| crystal | space group | case | functional | remark | result |
|---|---|---|---|---|---|
| Al3Ni2U | Cmmm, orthorhombic | neutral Ni_U, 36-atom simulation cell | r2SCAN | - | electronic DOS in a window of about ±0.4 eV centered on the Fermi energy 0.695 states/eV per atom; near-E_F spin polarization 6.88 %; total spin moment per cell 2.786 μB; largest local spin magnetic moment μ_spin 2.198 μB |
| CoRh4Ir5 | P4/mmm, tetragonal | Ag_Ir (site 2 of 3), 20% Ag doping | HSE06 | doubtful: the cell isn't fully relaxed | electronic DOS in a window of about ±0.4 eV centered on the Fermi energy 0.681 states/eV per atom; near-E_F spin polarization -3.28 %; total spin moment per cell 1.725 μB; largest local spin magnetic moment μ_spin 2.377 μB |
| Sn4Ga3MgSr2 | P-4m2, tetragonal | neutral Mg_Sr, 30-atom simulation cell | r2SCAN | - | electronic DOS in a window of about ±0.4 eV centered on the Fermi energy 0.344 states/eV per atom |
| Zr4NbZn5 | P4/mmm | neutral Zn vacancy (site 1 of 3), 40-atom cell | HSE06 | - | electronic DOS in a window of about ±0.4 eV centered on the Fermi energy 0.478 states/eV per atom |